Calculated properties

Q: What does r²SCAN give for copper replacing zinc (Cu$_{Zn}$) in Ba$_{2}$IrNZn (space group P4/mmm) (doped with 25% copper)?
A: The density of states within about 0.4 eV of the Fermi level is 0.475 states/eV per atom.

Q: What does SCAN+rVV10 give for hafnium replacing platinum (Hf$_{Pt}$) in 1T-PtSe$_{2}$ (space group P$\bar{3}$m1) (substitution level 1/9)?
A: The density of states within about 0.4 eV of the Fermi level is 0.047 states/eV per atom.

Task: estimate the HISS result for neutral molybdenum on the vanadium site (Mo$_{V}$) in Mo$_{4}$V$_{3}$ (space group R$\bar{3}$) (28-atom host supercell).
Answer: density of states within about 0.4 eV of the Fermi level 0.526 states/eV per atom

Q: What does GGA-PBEsol give for lithium replacing silicon (Li$_{Si}$) (next to 4 Hf and 4 Si) in HfSi$_{2}$ (space group C2/c) (substitution level 1/20)?
A: The density of states within about 0.4 eV of the Fermi level is 0.223 states/eV per atom.

Task: estimate the LDA result for aluminum replacing cobalt (Al$_{Co}$) in cubic Laves phase Co$_{2}$Ta (substitution level 1/16).
Answer: density of states within about 0.4 eV of the Fermi level 1.441 states/eV per atom, net spin moment of the cell 0.010 μB and largest spin moment on one atom 0.001 μB

Q: What does LDA give for CrGa$_{5}$Ti$_{6}$ (space group Immm)?
A: The density of states within about 0.4 eV of the Fermi level is 0.813 states/eV per atom.

Q: What does r²SCAN give for Au substituting for Fe in FePt2Zn (space group P4/mmm) (1 in 8)?
A: The density of states within about 0.4 eV of the Fermi level is 0.431 states/eV per atom, the spin polarisation near the Fermi level is -46.25 %, the net spin moment of the cell is 26.63 μB and the largest spin moment on one atom is 3.429 μB.

Task: estimate the HSE result for Lu3In5 (space group Cmmm).
Answer: density of states within about 0.4 eV of the Fermi level 0.444 states/eV per atom

Q: What does r²SCAN give for Mg2Sc2Ag3 (space group R-3m)?
A: The density of states within about 0.4 eV of the Fermi level is 0.554 states/eV per atom.

Task: estimate the r2SCAN+SOC result for the neutral copper vacancy (V$_{Cu}$) in CuNb$_{3}$ (space group P4/nmm) (32-atom host supercell).
Answer: density of states within about 0.4 eV of the Fermi level 0.885 states/eV per atom

Task: estimate the LDA result for ordered Ge$_{0.5}$Si$_{5.5}$C (space group Cm).
Answer: density of states within about 0.4 eV of the Fermi level 0.059 states/eV per atom

Q: What does WC give for aluminum replacing silicon (Al$_{Si}$) in SiTi$_{3}$ (space group Cmcm) (substitution level 1/8)?
A: The density of states within about 0.4 eV of the Fermi level is 1.015 states/eV per atom.

Q: What does LDA give for neutral calcium on the gold site (Ca$_{Au}$) in Au$_{3}$Ca$_{3}$Mg$_{2}$ (space group P$\bar{3}$1m) (48-atom host supercell)?
A: The density of states within about 0.4 eV of the Fermi level is 0.555 states/eV per atom.

Q: What does HSE12s give for phosphorus replacing nitrogen (P$_{N}$) (site 1 of 2) in N$_{4}$Sc$_{5}$ (space group R$\bar{3}$m) (doped with 25% phosphorus)?
A: The density of states within about 0.4 eV of the Fermi level is 0.275 states/eV per atom.

Task: estimate the N12 result for Hf$_{3}$S$_{4}$Te$_{2}$ (space group P$\bar{3}$m1).
Answer: density of states within about 0.4 eV of the Fermi level 0.233 states/eV per atom

Q: What does HSE give for CaGe$_{4}$Rh$_{4}$Y (space group Cmmm)?
A: The density of states within about 0.4 eV of the Fermi level is 0.310 states/eV per atom.